First-principles data

When a surface Al atom (bonded to 5 O, and to N of the adsorbate; 1.9 Å below the adsorbate-free surface's top heavy atom) beside intact adsorbed HNEtMe on OH-terminated amorphous Al₂O₃ (7.2 OH nm⁻²) (coverage 0.90 × 10¹⁴ cm⁻²) is calculated with r2SCAN ΔSCF on r2SCAN+rVV10 geometries (remark: one small patch, and a learned potential made the glass; the surface is metastable, as it has a lower form), the Al 2p3/2 relative binding energy (substrate line set to zero) is 0.46 eV, the initial-state term of ΔEB(Al 2p3/2) relative to the substrate line is 0.41 eV and the final-state (screening) contribution to the Al 2p3/2 binding energy shift from the substrate line is 0.05 eV.
When the reaction Rh(chd)* → Rh(cyclo[CH2CHCHCHCHCH])* + H* on Rh(211) (chd: 1,3-cyclohexadiene) is calculated with RPBE//rev-vdW-DF2, the activation barrier relative to the adsorbed reactant is 0.42 eV.